Simulation summary

Calculations on decohesion between adjacent (0001) planes in bismuth selenide (space group R-3m) (Bi2Te3 structure type) with r2SCAN+rVV10 (remark: this method missed its lab check; leaves out plastic flow and lattice trapping) yield a lowest mode-I Griffith critical stress intensity K_G among all crack-front directions of 0.104 MPa m^0.5 and a Griffith K_Ic for the toughest crack-front direction of 0.106 MPa m^0.5.